{"formula": "Ir(111) surface with a 1/4 ML (2×2) oxygen overlayer in fcc hollow sites", "case": "surface Ir atom (bonded to 9 Ir, and to C and Co of the adsorbate; 1.1 Å below the adsorbate-free surface's top heavy atom; one of 2 alike) beside reacted dicobalt hexacarbonyl tert-butylacetylene (split into C10H10Co2O4 (on Ir), CO (on Ir and O) and CO2 (with O from the slab, with no bond to the surface)), at a coverage of 0.98/nm²", "xc": "r²SCAN ΔSCF on r²SCAN+rVV10 geometries", "remark": "its lab check passed, but had no case like this; other products may be lower", "Ir 4f7/2 core-level binding energy relative to E_F (calibrated against one experimental peak) [eV]": 60.66, "binding energy offset of the iridium 4f7/2 photoemission peak from the substrate's own peak [eV]": -0.15, "initial-state contribution to the Ir 4f7/2 core-level shift relative to the substrate peak [eV]": -0.25, "screening component of the substrate-referenced iridium 4f7/2 binding-energy shift [eV]": 0.10}